Calculated properties

[r²SCAN] KMgBi (P4/nmm), neutral magnesium-site vacancy, under magnesium-rich conditions: energy of formation = 2.5 eV
[r2SCAN+rVV10] Hf8Tl2C7 (R-3m): formation energy = -0.9 eV per atom